calcium sulfate (space group F-43m), uniaxial strain ε = +1% along [001] / GW (G0W0@PBEsol) / calculated smallest direct gap: 8.124 eV
I1 Mg1 S2 Sc1 (space group I-4m2) / GW (G0W0@PBE) / calculated band gap: 3.79 eV
Al1 Cu6 Sn1 (space group Pmm2) / DFT-PBE / density of states within about 0.2 eV of the Fermi level: 0.278 states/eV per atom
Y2TeSe (space group R-3m) / DFT-PBEsol / energy of formation: -1.63 eV per atom
S2 Se1 Sn4 Te1 (space group Pm) / rev-vdW-DF2 / mean electron mass: 0.23 electron masses
Cr1 N2 Ti1 (space group R-3m) / DFT (LDA) / density of states within about 0.2 eV of the Fermi level: 0.483 states/eV per atom / mean Fermi velocity: 3.725 10⁵ m/s / spin polarisation near the Fermi level: 4.94 % / largest spin moment on one atom: 2.000 μB
W4S5Se3 (space group Cm), Cm order with 40% unlike pairs / PET-MAD-S 1.6+D3(BJ) (machine-learned potential) / energy of formation: -0.86 eV per atom
As1 B1 In1 P1 (space group R3m) / DFT-r2SCAN / lowest optical phonon at the zone centre (negative if imaginary): 76.61 cm⁻¹
Fe1 Ge3 Mn1 V3 (space group P-31m) / DFT-PBE / net moment: 0.00 μB per atom
Al1 Ga1 P2 (space group R3m) / MACE-MPA-0 (machine-learned potential) / energy of formation: -0.53 eV per atom
InGa4P4Sb (space group R3m) / MACE-MPA-0 (machine-learned potential) / volume: 23.7 Å³ per atom
N8 Si3 Zr3 (space group P-6), lattice parameters set to Ge3Si3N8 values / DFT-PBEsol (remark: without LO-TO splitting) / top optical phonon: 1057 cm⁻¹
beta-silicon nitride, +2% isotropic strain within the (11-20) plane / DFT-PBEsol / lattice constant c: 2.969 Å / density: 3.099 g/cm³ / mean distance to the nearest neighbour: 1.746 Å / shortest distance from Si to its first shell of neighbours: 1.740 Å / longest distance from Si to its first shell of neighbours: 1.768 Å / strain normal to the (11-20) plane: -1.481 % [experiment: unstrained Si3N4 (β, P63/m): a = 7.604, c = 2.908 Å, density 3.1 g/cm³ (ceramic, hot-pressed)]
C15 ScAl2 (space group Fd-3m) / DFT-PBE / bulk modulus: 88 GPa
Mo5 N8 W3 (space group Cm), -2% isotropic strain within the (001) plane / DFT-PBEsol / volume: 9.6 Å³ per atom
Ni1 Pd1 Pt1 Ru1 (space group Pmmm), shear strain of +1.5% between the [001] and [010] directions / DFT-PBEsol / density of states within about 0.2 eV of the Fermi level: 1.511 states/eV per atom / energy relative to the unstrained cell: 1.324 meV/atom / shear stress: 2.130 GPa
antifluorite sodium telluride, uniaxial [111] strain of +2.4%, laterally clamped / DFT-PBE / static permittivity: 8.4
K3P (space group P63/mmc) / CHGNet 0.3.0+D3(BJ) (machine-learned potential) / lowest optical phonon at the zone centre (negative if imaginary): 35.27 cm⁻¹
Nb1 O6 Pb2 Ti1 (space group P4/mmm), -0.75% isotropic strain within the (001) plane / MACE-MPA-0 (machine-learned potential) / energy relative to the unstrained cell: 1.346 meV/atom / mean in-plane stress, positive in tension: -2.192 GPa
GaN (space group R-3m) / LAK / calculated smallest direct gap: 1.787 eV [experiment: GaN (wurtzite, P63mc): band gap 3.45 eV (298 K)]
gallium selenide, free-standing 2D crystal, strained +2% along both in-plane axes / HSE06@PBE / calculated smallest direct gap: 2.609 eV
Ag2GaAlO4 (space group C2/m), at 5 GPa / mBJ / hole mass (harmonic mean over directions): 1.284 m_e
Y2Sc2InN5 (space group R3m) / DFT-PBEsol / energy of formation: -1.52 eV per atom
TiSe2 (space group P-3m1), on the lattice of HfSe2 / DFT (LDA) (remark: doubtful) / density of states within about 0.2 eV of the Fermi level: 0.292 states/eV per atom